## Al2CuNiRu [I4mm, tetragonal]
DFT-r2SCAN results
atomic volume: 12.4 A^3/atom

## KGeTe3 [P-1, triclinic]
PET-OMat-S (machine-learned potential) results
atomic volume: 37.9 A^3/atom

## GaInSe2 [C2/m, monoclinic]
rev-vdW-DF2 results
atomic volume: 27.6 A^3/atom

## V3TiC2As2 [Cm, monoclinic]
DFT-PBEsol results
atomic volume: 11.8 A^3/atom